Simulation summary

[PBEsol] H-terminated Si(100)-(2×1) (one H per dimer atom), band of the Si-H stretch of SiH bonded to three Si (4 modes per cell) at the reacting site before the step Si-H* + SiCl4 → Si-SiCl3* + HCl, computational cell 1.2 nm² in area: intensity-weighted harmonic frequency ΣI_iω_i/ΣI_i = 2097 cm^-1